Computed values

## Ta-Al compound TaAl5 [Cm]
LDA (VWN) results
D(E) averaged from about 0.2 eV below to about 0.2 eV above EF: 0.377 states/eV per atom

## Sc-Ni-Ru-Ir compound Sc6NiRu2Ir3 [C2/m], +2% uniaxial strain along [010]
GGA-PBEsol results
lowest zone-centre optic mode frequency (negative when imaginary): 102.6 cm^-1

## Sn2O3 [C2/m], +2% biaxial strain in the (001) plane
r2SCAN+rVV10 results
theoretical VBM–CBM gap: 1.56 eV

## lithium silver chloride Li4AgCl5 [R3m]
GGA-PBEsol results
bulk elastic modulus: 26 GPa